Simulation summary

Q: What does PET-MAD, on structures that it relaxed and DFT didn't give for a (112) slab of D022 MoNi3 in I4/mmm, no. 139 (remark: on (112), nearest to Mo)?
A: The dissociative adsorption energy of N2 with fragments on neighboring sites, relaxed and evaluated with a machine-learned potential is -0.56 eV.